First-principles data

Crystal, Case, Theory, Remark, r_min(Al–Mo) measured from the solute [Å], r_min(Al–C) measured from the solute [Å], Al solute charge from Bader analysis [e], Voronoi cell volume of the Al solute [Å³]
Al at the coincidence interface of Mo(110) with two sheets of graphene, "most stable site, one solute atom per 1.12 nm², matched at 16:22 surface cells, rotated by 6.2°, graphene strained by -0.1% and -2.6%", r2SCAN+rVV10, "an idealized interface, with no sites tried inside the graphene", 2.67, 3.23, 0.91, 17.2